Calculated properties

[rev-vdW-DF2] otherwise H-terminated Si(001)-2×1, band of the twist of BH2 bonded to Ge and Si (one mode per cell) at the reacting site after the step BH3(g) → BH2* + H* (at the two atoms of one dimer (bare Si and bare Ge)), 2.4 nm² cell (remark: the product may have lower forms): harmonic vibrational wavenumber ν̃ = 668 cm-1